{"compound": "BaSr3Sn2O8", "space_group": "Cm", "method": "DFT-HSE06", "remark": "doubtful: it includes the strain energy of another functional's geometry", "mixing enthalpy with respect to Cmce Sr2SnO4 and Cmce Ba2SnO4 [meV/atom]": 10.31}
{"compound": "Ba3SrSn2O8", "space_group": "Cm", "method": "DFT-r2SCAN", "mixing enthalpy with respect to Cmce Sr2SnO4 and Cmce Ba2SnO4 [meV/atom]": 9.505}